Relaxed structures from a DFT study of In on W's site at the ⟨100⟩ edge dislocation in W (Im-3m)

They can include metastable forms and reference structures, such as a clean host or a free molecule. Learned potentials proposed many of the starting structures, and made any amorphous part.

The defect in the dipole's cell (InW587), relaxed in PBEsol with the first 382 atoms held:
588
Lattice="33.445 0 0 0.0809 31.2054 2.2307 0 0 8.9226" pbc="T T T"
W 15.821 0.064 2.232
W 12.425 0.322 2.232
W 24.232 1.835 2.231
W 20.968 1.888 2.232
W 27.504 1.912 2.231
W 30.802 2.045 2.232
W 17.658 2.068 2.232
W 0.664 2.185 2.232
W 3.999 2.333 2.232
W 14.274 2.309 2.232
W 7.396 2.539 2.232
W 10.779 2.627 2.232
W 22.636 4.068 2.231
W 25.859 4.076 2.231
W 19.402 4.161 2.232
W 29.096 4.163 2.231
W 16.137 4.323 2.232
W 32.348 4.284 2.231
W 2.171 4.414 2.232
W 12.809 4.541 2.233
W 5.481 4.56 2.232
W 8.957 4.834 2.232
W 21.084 6.326 2.231
W 24.266 6.288 2.231
W 27.449 6.329 2.231
W 17.896 6.437 2.232
W 30.641 6.422 2.231
W 0.392 6.541 2.232
W 14.69 6.59 2.232
W 3.595 6.667 2.232
W 11.393 6.681 2.233
W 6.807 6.814 2.232
W 22.718 8.534 2.231
W 25.854 8.534 2.232
W 19.59 8.608 2.232
W 28.993 8.598 2.231
W 16.487 8.743 2.232
W 32.126 8.707 2.232
W 1.792 8.837 2.232
W 13.454 8.913 2.232
W 4.85 8.987 2.232
W 7.802 9.185 2.233
W 10.563 9.183 2.232
W 21.205 10.814 2.231
W 24.3 10.77 2.231
W 27.401 10.803 2.231
W 18.135 10.932 2.232
W 30.495 10.9 2.231
W 0.12 11.032 2.232
W 15.109 11.109 2.232
W 3.159 11.185 2.232
W 12.132 11.34 2.232
W 6.156 11.366 2.233
W 9.147 11.52 2.232
W 22.769 13.034 2.231
W 25.846 13.027 2.231
W 19.71 13.134 2.232
W 28.918 13.105 2.231
W 31.969 13.237 2.232
W 16.683 13.304 2.232
W 13.679 13.516 2.232
W 21.245 15.331 2.231
W 24.306 15.262 2.231
W 27.367 15.314 2.231
W 30.408 15.446 2.232
W 18.22 15.505 2.232
W 15.21 15.702 2.232
W 22.773 17.513 2.232
W 25.827 17.508 2.231
W 28.854 17.647 2.232
W 19.751 17.691 2.232
W 16.747 17.902 2.232
W 24.283 19.686 2.232
W 27.274 19.84 2.231
W 21.297 19.866 2.232
W 18.321 20.097 2.232
W 22.867 22.024 2.232
W 25.628 22.022 2.231
W 19.975 22.294 2.232
W 16.943 22.464 2.232
W 26.622 24.393 2.232
W 22.036 24.525 2.231
W 18.74 24.617 2.232
W 24.471 26.372 2.232
W 27.949 26.646 2.232
W 20.621 26.665 2.232
W 17.293 26.883 2.232
W 22.651 28.58 2.232
W 26.033 28.667 2.232
W 19.156 28.898 2.232
W 29.43 28.874 2.232
W 15.771 29.138 2.232
W 24.314 30.817 2.231
W 21.004 30.885 2.232
W 27.634 30.936 2.232
W 17.608 31.142 2.232
W 30.98 31.095 2.232
W 14.101 0.205 4.463
W 22.601 1.844 4.462
W 25.863 1.861 4.462
W 19.317 1.969 4.462
W 29.15 1.976 4.462
W 32.454 2.115 4.462
W 15.971 2.182 4.463
W 2.324 2.257 4.463
W 5.684 2.424 4.463
W 12.457 2.529 4.462
W 9.075 2.605 4.463
W 21.022 4.102 4.462
W 24.245 4.059 4.462
W 27.475 4.113 4.462
W 17.77 4.238 4.462
W 30.719 4.221 4.462
W 0.532 4.348 4.462
W 14.488 4.428 4.463
W 3.808 4.481 4.462
W 7.179 4.674 4.463
W 10.594 4.912 4.462
W 22.674 6.297 4.462
W 25.855 6.3 4.462
W 19.489 6.374 4.462
W 29.042 6.37 4.462
W 16.29 6.512 4.463
W 32.237 6.48 4.462
W 1.988 6.603 4.462
W 5.187 6.731 4.463
W 13.061 6.655 4.463
W 8.479 6.904 4.462
W 24.284 8.525 4.462
W 21.151 8.563 4.462
W 27.423 8.559 4.462
W 30.56 8.65 4.462
W 18.032 8.67 4.462
W 0.24 8.77 4.463
W 14.951 8.826 4.463
W 3.329 8.908 4.463
W 11.968 9.009 4.462
W 6.335 9.067 4.464
W 9.197 9.36 4.463
W 22.75 10.782 4.462
W 25.85 10.777 4.462
W 28.95 10.845 4.462
W 19.666 10.865 4.462
W 16.614 11.014 4.463
W 32.033 10.962 4.462
W 1.644 11.107 4.463
W 13.614 11.212 4.463
W 4.661 11.273 4.463
W 7.637 11.475 4.463
W 10.658 11.481 4.463
W 24.307 13.019 4.462
W 21.236 13.073 4.462
W 27.384 13.057 4.462
W 18.192 13.211 4.462
W 30.446 13.166 4.462
W 0.043 13.313 4.463
W 15.179 13.408 4.463
W 12.176 13.619 4.463
W 22.773 15.28 4.462
W 25.84 15.273 4.462
W 19.729 15.409 4.462
W 28.889 15.375 4.462
W 16.715 15.603 4.463
W 24.299 17.484 4.462
W 21.254 17.587 4.462
W 27.344 17.567 4.462
W 18.251 17.799 4.463
W 22.772 19.725 4.462
W 25.793 19.731 4.462
W 28.769 19.934 4.463
W 19.815 19.994 4.463
W 16.815 20.193 4.462
W 24.233 21.846 4.462
W 27.095 22.14 4.462
W 21.462 22.197 4.463
W 18.479 22.38 4.463
W 24.951 24.303 4.463
W 28.242 24.476 4.462
W 20.368 24.551 4.462
W 17.139 24.695 4.463
W 22.834 26.295 4.463
W 26.25 26.533 4.463
W 18.942 26.778 4.462
W 24.354 28.601 4.462
W 20.972 28.678 4.463
W 27.746 28.783 4.462
W 17.459 29.025 4.463
W 22.663 30.819 4.462
W 25.969 30.86 4.463
W 19.329 31.001 4.462
W 29.31 31.017 4.463
W 15.821 0.064 6.694
W 12.425 0.322 6.694
W 24.232 1.835 6.693
W 20.968 1.888 6.693
W 27.504 1.912 6.693
W 30.802 2.045 6.693
W 17.658 2.068 6.693
W 0.664 2.185 6.693
W 3.999 2.333 6.693
W 14.274 2.309 6.694
W 7.396 2.539 6.694
W 10.779 2.627 6.694
W 22.636 4.068 6.693
W 25.859 4.076 6.693
W 19.402 4.161 6.693
W 29.096 4.163 6.693
W 16.137 4.323 6.693
W 32.348 4.284 6.693
W 2.171 4.414 6.693
W 12.809 4.541 6.694
W 5.481 4.56 6.694
W 8.957 4.834 6.694
W 21.084 6.326 6.693
W 24.266 6.288 6.693
W 27.449 6.329 6.693
W 17.896 6.437 6.693
W 30.641 6.422 6.693
W 0.392 6.541 6.693
W 14.69 6.59 6.693
W 3.595 6.667 6.693
W 11.393 6.681 6.694
W 6.807 6.814 6.693
W 22.718 8.534 6.693
W 25.854 8.534 6.693
W 19.59 8.608 6.693
W 28.993 8.598 6.693
W 16.487 8.743 6.693
W 32.126 8.707 6.693
W 1.792 8.837 6.693
W 13.454 8.913 6.693
W 4.85 8.987 6.694
W 7.802 9.185 6.694
W 10.563 9.183 6.694
W 21.205 10.814 6.693
W 24.3 10.77 6.692
W 27.401 10.803 6.693
W 18.135 10.932 6.693
W 30.495 10.9 6.693
W 0.12 11.032 6.693
W 15.109 11.109 6.693
W 3.159 11.185 6.693
W 12.132 11.34 6.693
W 6.156 11.366 6.694
W 9.147 11.52 6.694
W 22.769 13.034 6.693
W 25.846 13.027 6.693
W 19.71 13.134 6.693
W 28.918 13.105 6.693
W 31.969 13.237 6.693
W 16.683 13.304 6.693
W 13.679 13.516 6.694
W 21.245 15.331 6.693
W 24.306 15.262 6.693
W 27.367 15.314 6.692
W 30.408 15.446 6.693
W 18.22 15.505 6.693
W 15.21 15.702 6.693
W 22.773 17.513 6.693
W 25.827 17.508 6.693
W 28.854 17.647 6.693
W 19.751 17.691 6.693
W 16.747 17.902 6.693
W 24.283 19.686 6.693
W 27.274 19.84 6.693
W 21.297 19.866 6.693
W 18.321 20.097 6.693
W 22.867 22.024 6.693
W 25.628 22.022 6.692
W 19.975 22.294 6.693
W 16.943 22.464 6.693
W 26.622 24.393 6.693
W 22.036 24.525 6.692
W 18.74 24.617 6.693
W 24.471 26.372 6.693
W 27.949 26.646 6.693
W 20.621 26.665 6.693
W 17.293 26.883 6.693
W 22.651 28.58 6.693
W 26.033 28.667 6.693
W 19.156 28.898 6.693
W 29.43 28.874 6.694
W 15.771 29.138 6.694
W 24.314 30.817 6.693
W 21.004 30.885 6.693
W 27.634 30.936 6.693
W 17.608 31.142 6.693
W 30.98 31.095 6.693
W 14.101 0.205 8.925
W 22.601 1.844 8.924
W 25.863 1.861 8.924
W 19.317 1.969 8.924
W 29.15 1.976 8.924
W 32.454 2.115 8.924
W 15.971 2.182 8.924
W 2.324 2.257 8.924
W 5.684 2.424 8.925
W 12.457 2.529 8.924
W 9.075 2.605 8.925
W 21.022 4.102 8.924
W 24.245 4.059 8.924
W 27.475 4.113 8.924
W 17.77 4.238 8.924
W 30.719 4.221 8.924
W 0.532 4.348 8.924
W 14.488 4.428 8.925
W 3.808 4.481 8.924
W 7.179 4.674 8.924
W 10.594 4.912 8.924
W 22.674 6.297 8.924
W 25.855 6.3 8.924
W 19.489 6.374 8.924
W 29.042 6.37 8.923
W 16.29 6.512 8.924
W 32.237 6.48 8.924
W 1.988 6.603 8.924
W 5.187 6.731 8.925
W 13.061 6.655 8.925
W 8.479 6.904 8.924
W 24.284 8.525 8.924
W 21.151 8.563 8.924
W 27.423 8.559 8.924
W 30.56 8.65 8.924
W 18.032 8.67 8.924
W 0.24 8.77 8.924
W 14.951 8.826 8.924
W 3.329 8.908 8.924
W 11.968 9.009 8.924
W 6.335 9.067 8.925
W 9.196 9.36 8.925
W 22.75 10.782 8.924
W 25.85 10.777 8.924
W 28.95 10.845 8.924
W 19.666 10.865 8.924
W 16.614 11.014 8.925
W 32.033 10.962 8.924
W 1.644 11.107 8.925
W 13.614 11.212 8.924
W 4.661 11.273 8.925
W 7.637 11.475 8.925
W 10.658 11.481 8.925
W 24.307 13.019 8.924
W 21.236 13.073 8.924
W 27.384 13.057 8.924
W 18.192 13.211 8.924
W 30.446 13.166 8.924
W 0.043 13.313 8.925
W 15.179 13.408 8.924
W 12.176 13.619 8.925
W 22.773 15.28 8.924
W 25.84 15.273 8.924
W 19.729 15.409 8.924
W 28.889 15.375 8.924
W 16.715 15.603 8.924
W 24.299 17.484 8.923
W 21.254 17.587 8.923
W 27.344 17.567 8.923
W 18.251 17.799 8.923
W 22.772 19.725 8.923
W 25.793 19.731 8.923
W 28.769 19.934 8.923
W 19.815 19.994 8.923
W 16.815 20.193 8.923
W 24.233 21.846 8.923
W 27.095 22.14 8.923
W 21.462 22.197 8.924
W 18.479 22.38 8.923
W 24.951 24.303 8.924
W 28.242 24.476 8.923
W 20.368 24.551 8.923
W 17.139 24.695 8.923
W 22.834 26.295 8.924
W 26.25 26.533 8.923
W 18.942 26.778 8.923
W 24.354 28.601 8.923
W 20.972 28.678 8.924
W 27.746 28.783 8.923
W 17.459 29.025 8.923
W 22.663 30.819 8.923
W 25.969 30.86 8.923
W 19.329 31.001 8.923
W 29.31 31.017 8.923
W 2.448 0.115 2.232
W 5.795 0.271 2.232
W 9.116 0.391 2.233
W 1.557 13.391 2.232
W 4.576 13.558 2.233
W 7.603 13.697 2.233
W 10.657 13.692 2.232
W 33.436 15.602 2.231
W 3.02 15.759 2.234
W 6.063 15.89 2.231
W 9.126 15.943 2.234
W 12.185 15.874 2.232
W 31.871 17.813 2.232
W 1.458 17.968 2.232
W 4.511 18.091 2.227
W 13.72 18.072 2.232
W 7.584 18.17 2.227
W 10.662 18.171 2.232
W 30.269 20.022 2.231
W 33.306 20.174 2.234
W 2.927 20.3 2.226
W 15.296 20.275 2.231
W 6.027 20.41 2.243
W 9.137 20.432 2.227
W 12.227 20.392 2.234
W 28.577 22.22 2.232
W 31.633 22.37 2.232
W 1.29 22.499 2.236
W 4.399 22.607 2.178
W 13.843 22.599 2.232
W 7.611 22.674 2.179
W 10.724 22.672 2.236
W 29.832 24.541 2.231
W 33.034 24.667 2.233
W 2.778 24.789 2.226
W 15.534 24.77 2.231
W 5.981 24.869 2.244
W 9.173 24.924 2.227
W 12.348 24.881 2.234
W 31.257 26.794 2.232
W 1.079 26.925 2.232
W 14.028 27.046 2.232
W 4.332 27.054 2.227
W 7.572 27.141 2.227
W 10.795 27.141 2.232
W 32.762 29.024 2.231
W 2.626 29.163 2.234
W 5.925 29.297 2.23
W 12.463 29.32 2.232
W 9.198 29.372 2.234
W 0.781 0.039 4.464
W 4.118 0.191 4.462
W 7.461 0.347 4.463
W 10.767 0.39 4.464
W 3.067 13.473 4.463
W 6.086 13.638 4.463
W 9.131 13.72 4.463
W 31.921 15.522 4.463
W 1.504 15.679 4.463
W 4.54 15.828 4.463
W 13.702 15.796 4.463
W 7.591 15.931 4.463
W 10.66 15.921 4.463
W 30.361 17.732 4.462
W 33.386 17.892 4.462
W 2.98 18.032 4.463
W 15.238 17.996 4.462
W 6.045 18.134 4.463
W 12.194 18.131 4.463
W 9.127 18.179 4.463
W 31.783 20.1 4.462
W 1.388 20.239 4.463
W 4.45 20.307 4.462
W 13.765 20.341 4.462
W 7.61 20.375 4.463
W 10.687 20.42 4.463
W 30.102 22.299 4.462
W 33.196 22.437 4.462
W 15.396 22.537 4.463
W 2.887 22.556 4.463
W 12.271 22.643 4.463
In 6.004 22.657 4.462
W 9.127 22.68 4.463
W 31.438 24.604 4.463
W 1.181 24.729 4.463
W 13.942 24.834 4.462
W 4.342 24.891 4.464
W 10.766 24.913 4.463
W 7.613 24.961 4.463
W 29.621 26.726 4.463
W 32.898 26.861 4.463
W 2.702 26.993 4.463
W 15.66 26.969 4.462
W 5.955 27.107 4.463
W 12.407 27.107 4.463
W 9.189 27.154 4.463
W 31.103 28.951 4.462
W 0.969 29.097 4.463
W 4.278 29.234 4.463
W 14.114 29.238 4.463
W 7.567 29.348 4.463
W 10.832 29.368 4.463
W 32.646 31.171 4.462
W 2.45 0.112 6.693
W 5.796 0.272 6.694
W 9.115 0.389 6.694
W 1.557 13.391 6.694
W 4.576 13.558 6.693
W 7.603 13.697 6.694
W 10.657 13.692 6.695
W 33.436 15.602 6.694
W 3.02 15.759 6.692
W 6.063 15.89 6.696
W 9.125 15.943 6.692
W 12.186 15.873 6.694
W 31.871 17.813 6.693
W 1.458 17.968 6.694
W 4.511 18.091 6.699
W 13.72 18.072 6.693
W 7.584 18.17 6.698
W 10.661 18.171 6.694
W 30.269 20.021 6.694
W 33.306 20.174 6.691
W 2.927 20.3 6.699
W 15.296 20.275 6.693
W 6.028 20.41 6.683
W 9.137 20.431 6.699
W 12.227 20.392 6.692
W 28.577 22.22 6.692
W 31.633 22.37 6.694
W 1.29 22.498 6.689
W 4.399 22.607 6.747
W 13.843 22.599 6.693
W 7.611 22.674 6.747
W 10.724 22.672 6.689
W 29.832 24.541 6.694
W 33.033 24.667 6.692
W 2.778 24.789 6.7
W 15.534 24.77 6.694
W 5.98 24.868 6.682
W 9.173 24.924 6.699
W 12.348 24.881 6.692
W 31.257 26.794 6.693
W 1.079 26.925 6.694
W 14.028 27.046 6.693
W 4.332 27.054 6.699
W 7.572 27.141 6.699
W 10.795 27.141 6.694
W 32.763 29.024 6.694
W 2.626 29.163 6.692
W 5.925 29.297 6.696
W 12.463 29.32 6.694
W 9.199 29.372 6.692
W 0.781 0.039 8.923
W 4.118 0.191 8.924
W 7.461 0.347 8.925
W 10.767 0.39 8.924
W 3.068 13.475 8.924
W 6.086 13.637 8.925
W 9.13 13.723 8.924
W 31.922 15.523 8.924
W 1.506 15.682 8.924
W 4.54 15.828 8.924
W 13.701 15.797 8.924
W 7.59 15.931 8.924
W 10.657 15.925 8.924
W 30.361 17.731 8.924
W 33.385 17.893 8.924
W 2.982 18.036 8.924
W 15.239 17.995 8.924
W 12.195 18.133 8.924
W 6.045 18.157 8.924
W 9.124 18.184 8.924
W 31.784 20.099 8.924
W 1.393 20.244 8.924
W 4.477 20.347 8.924
W 13.764 20.341 8.924
W 7.579 20.416 8.924
W 10.681 20.425 8.924
W 30.1 22.299 8.924
W 33.189 22.437 8.924
W 15.397 22.537 8.924
W 2.857 22.556 8.924
W 6.006 22.646 8.924
W 12.278 22.644 8.924
W 9.156 22.682 8.924
W 31.439 24.604 8.924
W 1.19 24.727 8.924
W 4.385 24.85 8.925
W 13.941 24.834 8.924
W 7.574 24.92 8.925
W 10.757 24.91 8.924
W 29.62 26.727 8.924
W 32.896 26.86 8.924
W 2.709 26.989 8.924
W 15.661 26.969 8.924
W 5.955 27.085 8.924
W 12.409 27.105 8.924
W 9.185 27.151 8.925
W 31.103 28.951 8.924
W 0.973 29.093 8.924
W 4.279 29.235 8.924
W 14.113 29.238 8.924
W 7.567 29.35 8.924
W 10.83 29.365 8.924
W 32.646 31.171 8.924

The defect in the perfect supercell (InW251), relaxed in PBEsol with the first 46 atoms held:
252
Lattice="22.0824 0 0 11.0412 20.0759 0 0 0 8.9226" pbc="T T T"
W 11.041 2.231 0
W 11.041 6.692 0
W 9.464 8.923 0
W 12.619 8.923 0
W 17.35 11.153 0
W 20.505 11.153 0
W 23.66 11.153 0
W 26.814 11.153 0
W 22.082 13.384 0
W 22.082 17.845 0
W 11.041 0 2.231
W 11.041 4.461 2.231
W 9.464 6.692 2.231
W 12.619 6.692 2.231
W 7.887 8.923 2.231
W 11.041 8.923 2.231
W 14.196 8.923 2.231
W 18.928 11.153 2.231
W 22.082 11.153 2.231
W 25.237 11.153 2.231
W 20.505 13.384 2.231
W 23.66 13.384 2.231
W 22.082 15.615 2.231
W 11.041 2.231 4.461
W 11.041 6.692 4.461
W 9.464 8.923 4.461
W 12.619 8.923 4.461
W 17.35 11.153 4.461
W 20.505 11.153 4.461
W 23.66 11.153 4.461
W 26.814 11.153 4.461
W 22.082 13.384 4.461
W 22.082 17.845 4.461
W 11.041 0 6.692
W 11.041 4.461 6.692
W 9.464 6.692 6.692
W 12.619 6.692 6.692
W 7.887 8.923 6.692
W 11.041 8.923 6.692
W 14.196 8.923 6.692
W 18.928 11.153 6.692
W 22.082 11.153 6.692
W 25.237 11.153 6.692
W 20.505 13.384 6.692
W 23.66 13.384 6.692
W 22.082 15.615 6.692
W 6.304 0 -0.001
W 9.463 0 -0.001
W 12.619 0 0.001
W 15.778 -0.001 0
W 18.94 0 0.001
W 4.742 2.234 0.001
W 7.889 2.231 0
W 14.194 2.231 -0.001
W 17.34 2.233 -0.001
W 1.615 2.285 0.001
W 3.16 4.468 0
W 6.309 4.465 0
W 9.464 4.462 0
W 12.618 4.462 0
W 15.773 4.465 0
W 18.923 4.468 0
W 22.082 4.474 0
W 4.735 6.697 0.001
W 7.889 6.694 0
W 14.194 6.694 0
W 17.347 6.698 0
W 20.504 6.694 0
W 23.659 6.693 0
W 6.309 8.922 -0.001
W 15.774 8.923 0
W 18.927 8.924 0
W 22.082 8.924 0
W 25.238 8.924 0
W 7.886 11.152 0
W 11.041 11.152 0
W 14.196 11.151 0
W 9.464 13.382 0
W 12.62 13.382 -0.001
W 15.777 13.378 0
W 18.93 13.382 0
W 25.235 13.382 0
W 11.041 15.602 -0.001
W 14.2 15.608 0
W 17.35 15.611 0
W 20.505 15.614 0
W 23.659 15.614 0
W 26.814 15.611 -0.001
W 29.963 15.607 0
W 12.658 17.791 0.001
W 15.783 17.842 0
W 18.93 17.845 0
W 25.234 17.845 -0.001
W 4.745 0 2.226
W 7.89 0 2.23
W 14.192 0 2.231
W 17.337 -0.001 2.227
W 3.164 2.236 2.237
W 6.313 2.232 2.229
W 9.465 2.231 2.231
W 12.617 2.231 2.231
W 15.77 2.232 2.229
W 18.919 2.235 2.237
W 22.082 2.222 2.218
W 4.734 4.464 2.232
W 7.888 4.463 2.231
W 14.195 4.462 2.23
W 17.349 4.463 2.231
W 20.504 4.47 2.236
W 23.661 4.471 2.237
W 6.311 6.694 2.231
W 15.772 6.694 2.231
W 18.926 6.693 2.228
W 22.081 6.694 2.233
W 25.238 6.693 2.229
W 17.351 8.924 2.231
W 20.504 8.923 2.23
W 23.66 8.923 2.23
W 26.815 8.925 2.232
W 6.309 11.151 2.23
W 9.464 11.153 2.23
W 12.619 11.153 2.23
W 15.773 11.152 2.232
W 7.885 13.383 2.228
W 11.042 13.382 2.232
W 14.197 13.383 2.228
W 17.352 13.382 2.231
W 26.813 13.382 2.231
W 9.463 15.606 2.235
W 12.619 15.606 2.236
W 15.775 15.613 2.231
W 18.929 15.614 2.231
W 25.235 15.613 2.23
W 28.389 15.612 2.231
W 14.204 17.841 2.236
W 17.354 17.844 2.229
W 20.506 17.845 2.231
W 23.658 17.845 2.231
W 26.811 17.844 2.229
W 29.96 17.84 2.237
W 11.042 17.854 2.217
W 1.614 0 2.282
W 20.467 -0.001 2.282
W 0 0 4.461
W 3.165 0.001 4.462
W 6.308 0 4.461
W 9.464 0 4.461
W 12.618 0 4.462
W 15.774 0 4.461
W 18.917 -0.001 4.46
W 1.578 2.244 4.462
W 4.734 2.231 4.461
W 7.888 2.232 4.462
W 14.195 2.231 4.461
W 17.349 2.23 4.461
W 20.505 2.242 4.461
W 3.155 4.464 4.462
W 6.311 4.463 4.461
W 9.464 4.462 4.461
W 12.618 4.462 4.461
W 15.771 4.462 4.461
W 18.927 4.464 4.462
W 22.082 4.454 4.462
W 4.733 6.694 4.462
W 7.887 6.693 4.462
W 14.195 6.692 4.461
W 17.349 6.693 4.461
W 20.504 6.695 4.461
W 23.66 6.695 4.462
W 6.31 8.922 4.461
W 15.773 8.922 4.462
W 18.928 8.923 4.462
W 22.082 8.925 4.461
W 25.237 8.922 4.461
W 7.886 11.153 4.461
W 11.042 11.151 4.461
W 14.196 11.153 4.461
W 9.463 13.38 4.461
W 12.619 13.381 4.462
W 15.774 13.383 4.462
W 18.928 13.383 4.462
W 25.236 13.383 4.461
W 28.39 13.381 4.461
W 11.042 15.622 4.461
W 14.197 15.611 4.461
W 17.352 15.613 4.461
W 20.506 15.614 4.462
W 23.659 15.614 4.461
W 26.813 15.613 4.461
W 29.968 15.611 4.461
W 12.618 17.834 4.461
W 15.774 17.845 4.461
W 18.928 17.844 4.461
W 25.236 17.844 4.461
W 28.389 17.844 4.461
W 31.546 17.832 4.461
W 1.616 0 6.64
W 20.467 -0.001 6.639
W 4.745 0.001 6.695
W 7.891 0 6.691
W 14.192 0 6.693
W 17.337 -0.001 6.696
W 3.163 2.236 6.686
W 6.313 2.232 6.694
W 9.465 2.231 6.692
W 12.617 2.231 6.692
W 15.769 2.232 6.693
W 18.919 2.235 6.686
W 22.082 2.221 6.705
W 4.734 4.463 6.692
W 7.888 4.462 6.693
W 14.195 4.462 6.692
W 17.349 4.463 6.692
W 20.504 4.469 6.686
W 23.661 4.47 6.687
W 6.311 6.694 6.692
W 15.772 6.694 6.691
W 18.926 6.692 6.694
W 22.082 6.694 6.69
W 25.238 6.693 6.694
W 17.35 8.924 6.691
W 20.505 8.923 6.692
W 23.66 8.923 6.693
W 26.815 8.925 6.692
W 6.309 11.15 6.69
W 9.464 11.153 6.692
W 12.619 11.153 6.692
W 15.773 11.152 6.691
W 7.885 13.383 6.694
W 11.042 13.382 6.69
W 14.197 13.383 6.694
W 17.352 13.382 6.691
W 26.812 13.382 6.691
W 9.463 15.605 6.685
W 12.62 15.606 6.686
W 15.775 15.613 6.692
W 18.928 15.614 6.693
W 25.235 15.613 6.692
W 28.389 15.612 6.691
W 14.204 17.84 6.686
W 17.353 17.844 6.693
W 20.506 17.845 6.692
W 23.658 17.845 6.692
W 26.81 17.844 6.693
W 29.96 17.839 6.686
W 11.042 17.854 6.704
In 0 0 8.922
W 3.142 -0.001 8.921
W 20.466 2.285 8.922
W 28.388 13.378 8.922
W 28.382 17.841 8.922
W 31.509 17.791 8.92
